compound	space group	system	functional	result	observed
Pt4Ir2Rh2P3	#109	-	DFT (r2SCAN)	crystal density 15.09 g/cm3; decomposition energy (negative if stable) 6 meV per atom; cohesion energy 5.78 eV atom⁻¹; DOS at the Fermi level 0.42 per eV per atom	-
Rh2Lu2CaGeSi2	#63	-	DFT (r2SCAN)	crystal density 7.83 g/cm3; decomposition energy (negative if stable) 107 meV per atom; cohesion energy 5.29 eV atom⁻¹; DOS at the Fermi level 0.48 per eV per atom	-
La2Bi3RhTe9	P31m	-	r2SCAN+rVV10	crystal density 6.97 g/cm3; decomposition energy (negative if stable) 169 meV per atom; cohesion energy 3.65 eV atom⁻¹	-
Nb5Te4	#87	no spin	DFT (r2SCAN)	crystal density 8.10 g/cm3; cohesion energy 5.03 eV atom⁻¹; DOS at the Fermi level 0.574 per eV per atom	-
ReWLaSrN6	#146	-	DFT (r2SCAN)	crystal density 8.72 g/cm3; decomposition energy (negative if stable) 78 meV per atom	-
Bi2YO4Cl	#123	-	r2SCAN+U	crystal density 7.52 g/cm3; decomposition energy (negative if stable) -78 meV per atom	-
adelite (CaMgAsO5H)	-	-	DFT (r2SCAN)	crystal density 3.71 g/cm3; decomposition energy (negative if stable) -18 meV per atom; cohesion energy 4.88 eV atom⁻¹	density = 3.73 g/cm³ (adelite)
Hf2Pb3O10	#60	-	DFT (r2SCAN)	crystal density 9.63 g/cm3; decomposition energy (negative if stable) 19 meV per atom; cohesion energy 5.39 eV atom⁻¹	-
SrPtSn	P-62m	-	DFT (PBEsol)	crystal density 9.49 g/cm3; decomposition energy (negative if stable) 47 meV per atom; DOS at the Fermi level 0.47 per eV per atom	-
ThNiO	#123	-	DFT (r2SCAN)	crystal density 9.80 g/cm3; cohesion energy 6.53 eV atom⁻¹; DOS at the Fermi level 0.302 per eV per atom	-
Sr14Sn3As12	R3	-	r2SCAN+rVV10	crystal density 4.85 g/cm3; decomposition energy (negative if stable) -23 meV per atom; cohesion energy 3.80 eV atom⁻¹	-
Ga3Al2O10As	#148	-	DFT (r2SCAN)	crystal density 5.14 g/cm3; decomposition energy (negative if stable) 85 meV per atom; cohesion energy 5.16 eV atom⁻¹	-